With r2SCAN+rVV10, we obtain for the (001) surface of NbV3C2 in Imma a work function of 3.5 eV.
Calculations on the (111) face of Pd5B2 in C2/c with DFT (r2SCAN) yield a work function of 4.5 eV.
Calculations on the (104) face of Mg4CdTl3 in P4/mmm with DFT (r2SCAN) yield a work function of 3.9 eV.
Calculations on the (02-21) surface of PtAgBi2 in P-3m1 with r2SCAN+rVV10 yield a work function of 4.3 eV.
With r2SCAN+D4, we obtain for the (100) surface of Ho3AlC3 in Pnma a work function of 3.0 eV.
With DFT (r2SCAN), we obtain for the (0001) face of Sr2Pt3 in R-3m a work function of 2.1 eV.
With DFT (r2SCAN), we obtain for the (001) face of CoNi in Pmma a work function of 4.8 eV.
With DFT (r2SCAN), we obtain for the (105) face of La3Cu2 in I4/mmm a work function of 3.0 eV.
With DFT (r2SCAN), we obtain for the (100) surface of Fe2Co13 in C2/m a work function of 4.2 eV.
With DFT (r2SCAN), we obtain for the (130) face of V5AlC2 in Cmcm a work function of 4.5 eV.
Calculations on the (100) face of Sc2SiSe in I41/amd with r2SCAN+rVV10 yield a work function of 4.2 eV.
Calculations on the (2-1-16) face of Sc8ZrN6 in R-3 with DFT (r2SCAN) yield a work function of 2.5 eV.
Calculations on the (131) face of PrNiGe3 in Cmmm (spin-unpolarized) with DFT (r2SCAN) yield a work function of 3.9 eV.
Calculations on the (112) face of ZrTi2Ga4 in I4/mmm with DFT (r2SCAN) yield a work function of 4.1 eV.
Calculations on the (102) face of Ca3Au3In in Pnma with DFT (r2SCAN) yield a work function of 3.3 eV.
Calculations on the (111) face of CoIn2 in Fddd with r2SCAN+rVV10 yield a work function of 4.1 eV.
Calculations on the (0001) face of TaNb2AlB8 in P6/mmm with DFT (r2SCAN) yield a work function of 4.7 eV.
With DFT (r2SCAN), we obtain for the (041) face of ScNiZn in Cmcm (spin-unpolarized) a work function of 3.6 eV.
With r2SCAN+rVV10, we obtain for the (100) face of Th4Ge3N2 in C2/m a work function of 3.2 eV.
With DFT (r2SCAN), we obtain for the (10-11) face of Pt3Tl2 in P63/mmc a work function of 4.4 eV.
Calculations on the (201) face of LaPt2Si2 in P4/nmm with r2SCAN+rVV10 yield a work function of 3.4 eV.
With DFT (r2SCAN), we obtain for the (101) face of Fe5Ni3 in P4/mmm a work function of 4.4 eV.
Calculations on the (123) surface of Ca3Pd6Bi5 in Immm with DFT (r2SCAN) yield a work function of 3.9 eV.
Calculations on the (110) surface of MnCoP2 in Pmc21 with DFT (r2SCAN) yield a work function of 5.1 eV.